Ti4PdCu (space group Cmmm)
functional: PET-OMat-S (machine-learned potential)
Hill shear modulus: 36.81 GPa
Hill-averaged Young's modulus: 100.5 GPa
ΔE relative to P4/mmm: 10.52 meV/atom
VRH Poisson's ratio: 0.365
longitudinal sound velocity vl (polycrystalline): 5.237 km/s
polycrystalline transverse sound velocity: 2.415 km/s